First-principles data

crystal & system & method & remark & E$_a$(molecular desorption, 250 °C) in the Arrhenius rate law [eV] & log10 of the desorption prefactor of the molecularly adsorbed species in s⁻¹ at 250 °C & lg(k$_{des}$/s⁻¹), molecular desorption, T = 150 °C & lg(k$_{des}$/s⁻¹), molecular desorption, T = 250 °C & lg(k$_{des}$/s⁻¹), molecular desorption, T = 350 °C \\
\hline
amorphous SiO$_2$ with 4.1 OH per 100 Å² of surface & bis(ethylcyclopentadienyl)ruthenium adsorbed on a full inhibitor layer of pivalic acid (bound by tBuCOOH + OH* → C5H9O2* + H2O; 2.8 per nm²), less one molecule per cell,, in-plane cell area 1.45 nm² & transition-state theory on r2SCAN+rVV10 & not checked against measurements; one patch of a glass that a learned potential made; the slab has a lower form; with estimated vibrations & 0.84 & 18.2 & 8.2 & 10.1 & 11.4 \\